crystal & system & theory & remark & minimum segregation energy over all sites, relative to the most stable bulk W site (negative if bound) [eV] \\
\hline
bcc W Σ3 (111)[1-10] symmetric tilt GB with H at the boundary & areal solute density 1.44 atoms/nm² & RPBE & the same calculation in r2SCAN missed its lab check & -1.11 \\